At the MGGAC level, Sc3BC3 in P4/mmm shows a density of states N(E) averaged over approximately EF ± 0.2 eV of 0.226 states/eV per atom.

According to SG4, Ir3CuZn4 (100) in I4/mmm (4.2 Å film) has a density of states N(E) averaged over approximately EF ± 0.2 eV of 0.841 states/eV per atom.

According to rMS-RPBEl, the (100) surface of InPd4Sb3 in Imm2 (8.1 Å film) has a density of states N(E) averaged over approximately EF ± 0.2 eV of 0.575 states/eV per atom.

At the HSE06 level, the (110) surface of TaAu5 in C2/m (8.3 Å film) shows a density of states N(E) averaged over approximately EF ± 0.2 eV of 0.385 states/eV per atom.

According to TM, a thin (100)-oriented layer of PdAu (about 9 Å thick ({0001} on the underlying hexagonal axes)) has a density of states N(E) averaged over approximately EF ± 0.2 eV of 0.800 states/eV per atom.

At the HISS level, LuPtSn (10-10) in P-62m (12.8 Å film) shows a density of states N(E) averaged over approximately EF ± 0.2 eV of 0.407 states/eV per atom.

According to WC, La3P2S (11-20) in P-3m1 (8.4 Å film) has a density of states N(E) averaged over approximately EF ± 0.2 eV of 0.459 states/eV per atom.

According to PBEsol, Sc2HfPd3Ge3 (110) in Amm2 (5.5 Å film) has a density of states N(E) averaged over approximately EF ± 0.2 eV of 0.716 states/eV per atom.